Computed values

YBiO₂Te (I4mm)
functional: WC
harmonic mean of the directional hole effective masses: 0.371 mₑ

SnGeSi₂O₈ (Cmm2), -3% biaxial strain in the (001) plane
functional: PBE
harmonic mean of the directional hole effective masses: 1.417 mₑ
E(ε) − E(0): 20.71 meV/atom
direction-averaged in-plane stress σ_ip (positive for tension): -12.30 GPa

zinc-blende AlAs (F-43m), -0.8% biaxial strain in the (110) plane
functional: PBEsol
harmonic mean of the directional hole effective masses: 0.236 mₑ

rutile TiO2 (P42/mnm), +1.2% biaxial strain in the (110) plane
functional: PBEsol
harmonic mean of the directional hole effective masses: 3.255 mₑ
experimental value: unstrained TiO2 (anatase, I41/amd): hole mass 0.8 m_e (298 K)

ScGa₂In₃N₆ (C2/m), +3% uniaxial strain along [001]
functional: PBEsol
harmonic mean of the directional hole effective masses: 0.619 mₑ
E(ε) − E(0): 8.681 meV/atom
uniaxial stress (tension positive): 8.098 GPa

Ga4Cl7 (R-3m), at 4 GPa
functional: PBEsol
harmonic mean of the directional hole effective masses: 1.644 mₑ

Ba₄Hf₃ZrS₁₂ (P1̄)
functional: r2SCAN
remark: doubtful
harmonic mean of the directional hole effective masses: 0.411 mₑ

NaAgSe (I4/mmm)
functional: PBE
harmonic mean of the directional hole effective masses: 1.003 mₑ
elastic constant C11: 20.35 GPa
elastic constant C12: 22.19 GPa
elastic constant C13: 8.37 GPa
elastic constant C33: 41.39 GPa

Li3AlH6 (R-3), +3% uniaxial strain along [0001], other dimensions held
functional: AM05
harmonic mean of the directional hole effective masses: 0.942 mₑ

Zn₃S₂Se (P3m1), -2.4% biaxial strain in the (11-20) plane
functional: LDA
harmonic mean of the directional hole effective masses: 0.301 mₑ

Al₅PAs₂Sb₂ (Imm2), on the lattice of Ga5PAs2Sb2
functional: PBE
harmonic mean of the directional hole effective masses: 0.309 mₑ

LaNbO4 (Cmmm)
functional: SCAN
harmonic mean of the directional hole effective masses: 1.306 mₑ

K₃BaSe₂I (P4/mmm)
functional: LDA
remark: doubtful
harmonic mean of the directional hole effective masses: 0.515 mₑ

Zr2S3Se, sheet, +0.8% biaxial strain in its plane
functional: r2SCAN
remark: doubtful
harmonic mean of the directional hole effective masses: 1.303 mₑ

TaVMoO₈ (Cm)
functional: r2SCAN+rVV10
harmonic mean of the directional hole effective masses: 2.285 mₑ

Hf₂ZrTi₂S₁₀, 2D slab
functional: revPBE
harmonic mean of the directional hole effective masses: 0.214 mₑ

Hf₂SnGeO₈ (Immm), -0.8% biaxial strain in the (001) plane
functional: r2SCAN+rVV10
harmonic mean of the directional hole effective masses: 1.625 mₑ
E(ε) − E(0): 3.341 meV/atom
direction-averaged in-plane stress σ_ip (positive for tension): -5.428 GPa

MgZnO₂ (P4̄m2), +1.2% biaxial strain in the (001) plane
functional: PBEsol
harmonic mean of the directional hole effective masses: 0.824 mₑ
E(ε) − E(0): 0.929 meV/atom
direction-averaged in-plane stress σ_ip (positive for tension): 1.053 GPa

W₂TeO₉ (Cmmm), -3.6% uniaxial strain along [100], other dimensions held
functional: PBE
remark: doubtful
harmonic mean of the directional hole effective masses: 1.703 mₑ
E(ε) − E(0): 23.90 meV/atom

SnGeSe₂ (Pmn2₁), +0.8% biaxial strain in the (010) plane
functional: rev-vdW-DF2
harmonic mean of the directional hole effective masses: 0.241 mₑ
E(ε) − E(0): 0.738 meV/atom
direction-averaged in-plane stress σ_ip (positive for tension): 0.650 GPa

InScZnO4 (R3m), +2% biaxial strain in the (0001) plane, other dimensions held
functional: LDA
remark: doubtful
harmonic mean of the directional hole effective masses: 0.766 mₑ

Ge₅SiN₈ (I4̄)
functional: LDA
remark: doubtful
harmonic mean of the directional hole effective masses: 1.442 mₑ

Bi2Te2Se, sheet, -0.75% biaxial strain in its plane
functional: PBEsol
harmonic mean of the directional hole effective masses: 0.293 mₑ

PtPdSe₂S₂ (P2₁/c)
functional: LDA
harmonic mean of the directional hole effective masses: 0.644 mₑ